Calculations on water-mediated B–F bond cleavage in aqueous [B(OH)2F–F]⁻ (3 further explicit waters, in pure water, dissociative path) with PBE0-D3(BJ)/SMD//B3LYP-D4 (remark: this method missed its lab check) yield a G_rel of the reactant complex (RC) at 25 °C, with the infinitely separated reactants set to zero of 10.6 kJ/mol, a Gibbs energy of the first transition state relative to the separated reactants (B-F breaks, 25 °C) of 55.1 kJ/mol, a ΔG(intermediate) vs. separated reactants (bond broken, site left vacant, 25 °C) of 18.3 kJ/mol, a Gibbs free energy of TS2 (B–O bond formation) relative to the separated reactants at 25 °C of 54.1 kJ/mol and a free energy of the product complex with respect to the isolated reactants at 25 °C of 29.5 kJ/mol.

With ωB97M-V/C-PCM//B3LYP-D4, we obtain for the aqueous cleavage of the Sn-O bond of Sn(OH)3-OSn(OH)3 (a cluster model of SnO2) by acid hydrolysis with H3O⁺ (6 further explicit waters, etchant at 1 mol/L, hydrolysis) (remark: this method missed its lab check; includes the metal's uptake of water; the metal may hold too few waters; forms with a further bridge, which can be much lower, were left out) a G_rel of the reactant complex (RC) at 25 °C, with the infinitely separated reactants set to zero of -90.7 kJ/mol, a Gibbs free energy of activation for Sn–O bond cleavage at 25 °C relative to the separated reactants of -41.1 kJ/mol and a free energy of the product complex with respect to the isolated reactants at 25 °C of -41.0 kJ/mol.

Calculations on neutral Si–Sn bond hydrolysis in SiF3–SnH3 (SiGeSn cluster model) in water (microsolvated by 3 additional waters, in pure water, associative channel) with PBE0-D3(BJ)/SMD//B3LYP-D4 (remark: this method missed its lab check) yield a G_rel of the reactant complex (RC) at 25 °C, with the infinitely separated reactants set to zero of 25.2 kJ/mol, a ΔG_TS1 relative to the sum of the isolated reactants (Si–O bond making, T = 25 °C) of 29.9 kJ/mol, a Gibbs free energy of the first intermediate (adduct) relative to the separated reactants at 25 °C of 18.4 kJ/mol, a relative Gibbs energy of the adduct INT2 (25 °C, separated reactants as zero) of 14.1 kJ/mol, a G_rel of the 3rd TS (Si-Sn bond-breaking step, T = 25 °C, zero at isolated reactants) of 51.1 kJ/mol and a relative Gibbs energy of IM3 at 25 °C (bond broken, new group bound to the center, separated reactants = 0) of 26.0 kJ/mol.

Calculations on aqueous Si–F bond breaking by H2O with H3PO4 as promoter in Si(SiH3)3–F (cluster model for Si following halogen-based etching) (1 M etchant, +3 explicit H2O, direct reaction, no adduct formed) with ωB97M-V/SMD//B3LYP-D4 (remark: this method missed its lab check) yield a G_rel of the reactant complex (RC) at 25 °C, with the infinitely separated reactants set to zero of 16.8 kJ/mol, a ΔG(TS) vs. isolated reactants at 25 °C (Si–O formation, Si–F scission, 4 H transfers) of 73.5 kJ/mol and a free energy of the product complex with respect to the isolated reactants at 25 °C of 29.2 kJ/mol.

Calculations on aqueous-phase oxidation by peroxyacetic acid of the Si-Si bond in silicon modeled as a SiH2(OH)-Si(SiH3)3 cluster (with 3 extra water molecules treated explicitly, 1 mol L⁻¹ etchant, oxidation via a multistep mechanism) with PBE0-D3(BJ)/SMD//B3LYP-D4 (remark: this method missed its lab check) yield a G_rel of the reactant complex (RC) at 25 °C, with the infinitely separated reactants set to zero of 18.2 kJ/mol, a ΔG of the adduct intermediate with respect to the separate reactants at 25 °C of 63.7 kJ/mol, a ΔG(TS2) vs. separated reactants (Si–O forming, Si–Si and O–O breaking, 25 °C) of 67.7 kJ/mol and a free energy of the product complex with respect to the isolated reactants at 25 °C of -465.1 kJ/mol.

With PBE0-D3(BJ)/SMD//B3LYP-D4, we obtain for the aqueous cleavage of the In-P bond of In(OH)2(H2O)-PH2 (a cluster model of InP) by HF (3 further explicit waters, etchant at 1 mol/L, a path on which the metal first binds the new group) (remark: this method missed its lab check; includes the metal's uptake of water; the metal may hold too few waters) a G_rel of the reactant complex (RC) at 25 °C, with the infinitely separated reactants set to zero of -19.5 kJ/mol, a G_rel of the first TS (H transfer) at 25 °C, referenced to the free reactants of 44.6 kJ/mol, a Gibbs energy of the first intermediate relative to the separated reactants (with the bond whole and no new group other than water on the metal, 25 °C) of 20.9 kJ/mol, a Gibbs energy of the 2nd intermediate with respect to the infinitely separated reactants at 25 °C (bond retained, new group other than water coordinated to the metal) of 10.3 kJ/mol, a G_rel of the 3rd TS (In-P bond-breaking step, T = 25 °C, zero at isolated reactants) of 22.7 kJ/mol and a free energy of the product complex with respect to the isolated reactants at 25 °C of 13.0 kJ/mol.

With PBE0-D3(BJ)/SMD//B3LYP-D4, we obtain for HF-induced splitting of GeH3-SnH3 (GeSn model cluster) at its Ge–Sn bond under aqueous conditions (1 M etchant, +3 explicit H2O, direct reaction, no adduct formed) (remark: this method missed its lab check) a G_rel of the reactant complex (RC) at 25 °C, with the infinitely separated reactants set to zero of 27.5 kJ/mol, a Gibbs energy of the first transition state relative to the separated reactants (Ge-F forms, Ge-Sn breaks and 2 H transfers, 25 °C) of 138.9 kJ/mol, a G(intermediate) − G(separated reactants) at 25 °C (bond broken, new group on the center) of 127.4 kJ/mol, a ΔG(TS2, 2 H transfers) vs. separated reactants at 25 °C of 141.7 kJ/mol and a free energy of the product complex with respect to the isolated reactants at 25 °C of 57.6 kJ/mol.

With DLPNO-CCSD(T)/CBS//B3LYP-D4 plus ωB97M-V/SMD solvation, we obtain for Si–N bond rupture upon HF attack on the silicon nitride model compound Si(NH2)2(OH)-NH2 in aqueous media (3 added explicit waters, c(etchant) = 1 mol/L, along the associative path) (remark: this method missed its lab check) a G_rel of the reactant complex (RC) at 25 °C, with the infinitely separated reactants set to zero of -4.3 kJ/mol, a ΔG_TS1 relative to the sum of the isolated reactants (Si–F bond making, T = 25 °C) of 15.6 kJ/mol, a Gibbs free energy of the first intermediate (adduct) relative to the separated reactants at 25 °C of -51.0 kJ/mol, a relative Gibbs energy of the adduct INT2 (25 °C, separated reactants as zero) of -47.0 kJ/mol, a Gibbs energy of the Si–N cleavage transition state (TS2) at 25 °C measured from the reactants at infinite separation of -33.9 kJ/mol and a free energy of the product complex with respect to the isolated reactants at 25 °C of -93.1 kJ/mol.

With r²SCAN-D4/SMD//B3LYP-D4, we obtain for low-k OSG hydrolysis in water with H3PO4 assisting (cluster Si(CH3)(OH)2-OSi(OH)3, Si-O bond broken) (1 M etchant, +3 explicit H2O, direct reaction, no adduct formed) (remark: this method missed its lab check) a G_rel of the reactant complex (RC) at 25 °C, with the infinitely separated reactants set to zero of 0.5 kJ/mol, a relative free energy of the TS (Si-O formation, Si-O cleavage and 2 H transfers, separated reactants = 0, 25 °C) of 73.4 kJ/mol and a free energy of the product complex with respect to the isolated reactants at 25 °C of 9.6 kJ/mol.

Calculations on HF-induced splitting of Si(OH)3-GeH3 (SiGe model cluster) at its Si–Ge bond under aqueous conditions (3 added explicit waters, c(etchant) = 1 mol/L, along the associative path) with ωB97M-V/C-PCM//B3LYP-D4 (remark: this method missed its lab check) yield a G_rel of the reactant complex (RC) at 25 °C, with the infinitely separated reactants set to zero of 20.2 kJ/mol, a ΔG(separated reactants → TS1) for Si-F formation with 2 H transfers at 25 °C of 63.1 kJ/mol, a Gibbs free energy of the first intermediate (adduct) relative to the separated reactants at 25 °C of 39.1 kJ/mol, a Gibbs energy of the Si–Ge cleavage transition state (TS2) at 25 °C measured from the reactants at infinite separation of 59.5 kJ/mol, a Gibbs free energy of the second intermediate (bond cleaved, new group on the central atom) relative to the separated reactants at 25 °C of 36.0 kJ/mol and a free energy of the product complex with respect to the isolated reactants at 25 °C of -92.9 kJ/mol.

With r²SCAN-D4/SMD//B3LYP-D4, we obtain for the aqueous cleavage of the Y-O bond of YCl2(H2O)-OY(OH)2(H2O) (a cluster model of Y2O3) by HCl (3 further explicit waters, etchant at 1 mol/L, its parts already together, a path on which the metal first binds the new group) (remark: this method missed its lab check; includes the metal's uptake of water; the metal may hold too few waters; forms with a further bridge, which can be much lower, were left out) a G_rel of the reactant complex (RC) at 25 °C, with the infinitely separated reactants set to zero of -137.4 kJ/mol, a ΔG_TS1 relative to the sum of the isolated reactants (Y–Cl bond making, T = 25 °C) of -115.9 kJ/mol, a Gibbs free energy at 25 °C of intermediate Int1 (after the metal binds a new ligand other than water, before bond cleavage) referenced to the infinitely separated reactants of -141.3 kJ/mol, a ΔG(TS2, 2 H transfers) vs. separated reactants at 25 °C of -93.6 kJ/mol, a Gibbs energy of the 2nd intermediate with respect to the infinitely separated reactants at 25 °C (bond retained, new group other than water coordinated to the metal) of -87.1 kJ/mol and a G_rel of the 3rd TS (Y-O bond-breaking step, T = 25 °C, zero at isolated reactants) of -78.8 kJ/mol.

With PBE0-D3(BJ)/SMD//B3LYP-D4, we obtain for the aqueous cleavage of the Ge-Si bond of GeH(GeH3)(SiH3)-SiH3 (a cluster model of SiGe) by water (3 further explicit waters, in pure water, direct path with no adduct) (remark: this method missed its lab check) a G_rel of the reactant complex (RC) at 25 °C, with the infinitely separated reactants set to zero of 17.4 kJ/mol, a Gibbs free energy change from the isolated reactants to the first transition state, where the germanium–oxygen bond forms and the germanium–silicon bond breaks, at 25 °C of 197.9 kJ/mol, a G(intermediate) − G(separated reactants) at 25 °C (bond broken, new group on the center) of 188.0 kJ/mol and a free energy of the product complex with respect to the isolated reactants at 25 °C of 44.2 kJ/mol.

Calculations on the aqueous oxidation of the Ge-Ge bond of GeH(GeH3)F-GeH3 (a cluster model of germanium) by peracetic acid (3 further explicit waters, etchant at 1 mol/L, multistep oxidation) with ωB97M-V/C-PCM//B3LYP-D4 (remark: this method missed its lab check) yield a G_rel of the reactant complex (RC) at 25 °C, with the infinitely separated reactants set to zero of 41.8 kJ/mol, a ΔG of the adduct intermediate with respect to the separate reactants at 25 °C of 69.0 kJ/mol, a ΔG(TS2) vs. separated reactants (Ge–O forming, Ge–Ge and O–O breaking, 25 °C) of 139.0 kJ/mol and a free energy of the product complex with respect to the isolated reactants at 25 °C of -335.1 kJ/mol.

With ωB97M-V/C-PCM//B3LYP-D4, we obtain for HF-induced splitting of Si(OH)3-OSi(OH)3 (SiO2 model cluster) at its Si–O bond under aqueous conditions (3 added explicit waters, c(etchant) = 1 mol/L, along the associative path) (remark: this method missed its lab check) a G_rel of the reactant complex (RC) at 25 °C, with the infinitely separated reactants set to zero of 20.4 kJ/mol, a ΔG_TS1 relative to the sum of the isolated reactants (Si–F bond making, T = 25 °C) of 62.7 kJ/mol, a Gibbs free energy of the first intermediate (adduct) relative to the separated reactants at 25 °C of 32.9 kJ/mol, a relative free energy of the second transition structure (H transfer) at 25 °C, with the sum of the isolated reactants set to zero of 34.2 kJ/mol, a relative Gibbs energy of the adduct INT2 (25 °C, separated reactants as zero) of 27.9 kJ/mol and a G_rel of the 3rd TS (Si-O bond-breaking step, T = 25 °C, zero at isolated reactants) of 33.6 kJ/mol.

With LC-ωPBE-D3(BJ)/SMD//B3LYP-D4, we obtain for Ge-H bond cleavage in Ge(GeH3)2(SiH3)-H (SiGe cluster model) by aqueous OH⁻ (1 M etchant, +3 explicit H2O, direct reaction, no adduct formed) (remark: this method missed its lab check) a G_rel of the reactant complex (RC) at 25 °C, with the infinitely separated reactants set to zero of 32.5 kJ/mol, a G(intermediate) − G(separated reactants) at 25 °C (bond broken, new group on the center) of 127.1 kJ/mol, a relative free energy of the second transition structure (H transfer) at 25 °C, with the sum of the isolated reactants set to zero of 130.6 kJ/mol and a free energy of the product complex with respect to the isolated reactants at 25 °C of 30.2 kJ/mol.

With PBE0-D3(BJ)/SMD//B3LYP-D4, we obtain for NH3-assisted hydrolysis of the Si–N bond in the silicon nitride cluster model Si(NH2)2(OH)-NHSiH3 in aqueous solution (3 added explicit waters, c(etchant) = 1 mol/L, along the associative path) (remark: this method missed its lab check) a G_rel of the reactant complex (RC) at 25 °C, with the infinitely separated reactants set to zero of 13.2 kJ/mol, a free energy of TS1 (Si–O formation with H transfer) relative to the isolated reactants at 25 °C of 50.9 kJ/mol, a Gibbs free energy of the first intermediate (adduct) relative to the separated reactants at 25 °C of 47.5 kJ/mol, a relative Gibbs energy of the adduct INT2 (25 °C, separated reactants as zero) of -2.6 kJ/mol, a G(TS3, H transfer) − G(isolated reactants) at 25 °C of 33.0 kJ/mol and a free energy of adduct intermediate IM3 with respect to the isolated reactants at 25 °C of 34.6 kJ/mol.

Calculations on Si–N bond scission by aqueous HF/HCl in the SiN_x model cluster Si(NHSiH3)3-NH2 (reactants plus 3 explicit H2O, preformed etchant complex conc. 1 M, associative mechanism) with r²SCAN-D4/SMD//B3LYP-D4 (remark: this method missed its lab check) yield a G_rel of the reactant complex (RC) at 25 °C, with the infinitely separated reactants set to zero of -31.0 kJ/mol, a free energy of TS1 (Si–F formation with H transfer) relative to the isolated reactants at 25 °C of -10.3 kJ/mol, a Gibbs free energy of the first intermediate (adduct) relative to the separated reactants at 25 °C of -59.7 kJ/mol, a relative Gibbs energy of the adduct INT2 (25 °C, separated reactants as zero) of -74.1 kJ/mol, a G_rel of the 3rd TS (Si-N bond-breaking step, T = 25 °C, zero at isolated reactants) of -33.9 kJ/mol and a free energy of the product complex with respect to the isolated reactants at 25 °C of -108.1 kJ/mol.

Calculations on Si-Ge bond oxidation in an aqueous medium with H2O2 as the oxidizing agent (SiGe represented by a Si(SiH3)2(OH)-GeH3 cluster) (with 3 extra water molecules treated explicitly, 1 mol L⁻¹ etchant, oxidation via a multistep mechanism) with LC-ωPBE-D3(BJ)/SMD//B3LYP-D4 (remark: this method missed its lab check) yield a G_rel of the reactant complex (RC) at 25 °C, with the infinitely separated reactants set to zero of 15.2 kJ/mol, a Gibbs free energy of the first intermediate (adduct) relative to the separated reactants at 25 °C of 83.5 kJ/mol, a relative free energy of the second transition structure (H transfer) at 25 °C, with the sum of the isolated reactants set to zero of 87.3 kJ/mol, a relative Gibbs energy of the adduct INT2 (25 °C, separated reactants as zero) of 84.7 kJ/mol, a Gibbs energy of the third transition state relative to the separated reactants (Ge-O forms, Si-Ge breaks, O-O breaks and 2 H transfers, 25 °C) of 109.9 kJ/mol and a free energy of the product complex with respect to the isolated reactants at 25 °C of -422.3 kJ/mol.

With PBE0-D3(BJ)/SMD//B3LYP-D4, we obtain for the aqueous oxidation of the Ge-H bond of GeH(GeH3)2-H (a cluster model of germanium) by ClO⁻ (3 further explicit waters, etchant at 1 mol/L, one-step oxidation) (remark: this method missed its lab check) a G_rel of the reactant complex (RC) at 25 °C, with the infinitely separated reactants set to zero of 30.2 kJ/mol, a Gibbs energy of the transition state relative to the separated reactants (Ge-O forms, H-O forms, Ge-H breaks and O-Cl breaks, 25 °C) of 101.3 kJ/mol and a free energy of the product complex with respect to the isolated reactants at 25 °C of -311.2 kJ/mol.

Calculations on the aqueous cleavage of the Hf-O bond of Hf(OH)3-OZr(OH)3 (a cluster model of doped or mixed HfO2) by H2O2 (keeping its O-O bond) (with 3 extra explicit water molecules and 1 M etchant, route where the new group first attaches to the metal) with r²SCAN-D4/SMD//B3LYP-D4 (remark: this method missed its lab check; includes the metal's uptake of water; the metal may hold too few waters; forms with a further bridge, which can be much lower, were left out) yield a G_rel of the reactant complex (RC) at 25 °C, with the infinitely separated reactants set to zero of -43.1 kJ/mol, a ΔG_TS1 relative to the sum of the isolated reactants (Hf–O bond making, T = 25 °C) of -32.7 kJ/mol, a Gibbs free energy at 25 °C of intermediate Int1 (after the metal binds a new ligand other than water, before bond cleavage) referenced to the infinitely separated reactants of -65.5 kJ/mol, a relative free energy of the second transition structure (H transfer) at 25 °C, with the sum of the isolated reactants set to zero of -68.9 kJ/mol, a Gibbs energy of the 2nd intermediate with respect to the infinitely separated reactants at 25 °C (bond retained, new group other than water coordinated to the metal) of -75.7 kJ/mol and a Gibbs free energy at 25 °C of the 3rd activated complex (Hf-O bond making plus 2 hydrogen transfers) minus that of the isolated reactants of -71.1 kJ/mol.

With ωB97M-V/SMD//B3LYP-D4, we obtain for Si–Si bond hydrolysis by liquid water at the (100)-like SiHF-Si edge site of the H-terminated Si10 cage cluster (microsolvated by 3 additional waters, in pure water, associative channel) (remark: this method missed its lab check) a G_rel of the reactant complex (RC) at 25 °C, with the infinitely separated reactants set to zero of 22.6 kJ/mol, a ΔG(separated reactants → TS1) for Si-O formation with 2 H transfers at 25 °C of 65.0 kJ/mol, a Gibbs free energy of the first intermediate (adduct) relative to the separated reactants at 25 °C of 57.7 kJ/mol, a ΔG‡ of TS2 (Si–Si scission, 25 °C) measured from the separated reactants of 72.9 kJ/mol, a Gibbs free energy of the second intermediate (bond cleaved, new group on the central atom) relative to the separated reactants at 25 °C of 64.6 kJ/mol and a Gibbs free energy change at 25 °C from the separated reactants to the third transition state (2 H transfers) of 71.5 kJ/mol.

Calculations on Hf-O bond breaking by HF2⁻(aq) in HfO2 modeled as a Hf(OH)3-OHf(OH)3 cluster (1 further explicit water, etchant at 1 mol/L, a path on which the metal first binds the new group) with r²SCAN-D4/SMD//B3LYP-D4 (remark: this method missed its lab check; includes the metal's uptake of water; the metal may hold too few waters; with so few waters the separated reactants lie too high, so the etchant seems too reactive; forms with a further bridge, which can be much lower, were left out) yield a G_rel of the reactant complex (RC) at 25 °C, with the infinitely separated reactants set to zero of -18.1 kJ/mol, a Gibbs free energy at 25 °C of intermediate Int1 (after the metal binds a new ligand other than water, before bond cleavage) referenced to the infinitely separated reactants of -78.0 kJ/mol, a Gibbs free energy of TS2 (Hf–F bond formation) relative to the separated reactants at 25 °C of -55.7 kJ/mol, a Gibbs energy of the 2nd intermediate with respect to the infinitely separated reactants at 25 °C (bond retained, new group other than water coordinated to the metal) of -132.8 kJ/mol, a G(TS3, H transfer) − G(isolated reactants) at 25 °C of -85.9 kJ/mol and a G_rel of intermediate 3 (bond intact, new non-H2O ligand on metal, zero at separated reactants, 25 °C) of -137.9 kJ/mol.

Calculations on the aqueous cleavage of the Si-O bond of Si(OH)2-O in the ring Si(OH)2O(Si(OH)2O)3 (a cluster model of SiO2) by water (microsolvated by 3 additional waters, in pure water, associative channel) with ωB97M-V/C-PCM//B3LYP-D4 (remark: this method missed its lab check) yield a G_rel of the reactant complex (RC) at 25 °C, with the infinitely separated reactants set to zero of -8.2 kJ/mol, a ΔG_TS1 relative to the sum of the isolated reactants (Si–O bond making, T = 25 °C) of 42.5 kJ/mol, a Gibbs free energy of the first intermediate (adduct) relative to the separated reactants at 25 °C of 38.7 kJ/mol, a relative Gibbs energy of the adduct INT2 (25 °C, separated reactants as zero) of 76.8 kJ/mol, a G(TS3, H transfer) − G(isolated reactants) at 25 °C of 81.9 kJ/mol and a free energy of adduct intermediate IM3 with respect to the isolated reactants at 25 °C of 66.7 kJ/mol.

Calculations on the aqueous cleavage of the Si-O bond of Si(CH2Cl)(OH)2-OSiH3 (a cluster model of a low-k film or a silane's monolayer) by HF2⁻ (3 further explicit waters, etchant at 1 mol/L, associative path) with ωB97M-V/C-PCM//B3LYP-D4 (remark: this method missed its lab check) yield a G_rel of the reactant complex (RC) at 25 °C, with the infinitely separated reactants set to zero of 9.5 kJ/mol, a free energy of TS1 (Si–F formation with H transfer) relative to the isolated reactants at 25 °C of 54.0 kJ/mol, a ΔG of the adduct intermediate with respect to the separate reactants at 25 °C of 34.3 kJ/mol, a Gibbs energy of the Si–O cleavage/H-transfer transition state TS2 at 25 °C relative to the reactants at infinite separation of 53.0 kJ/mol and a free energy of the product complex with respect to the isolated reactants at 25 °C of 17.7 kJ/mol.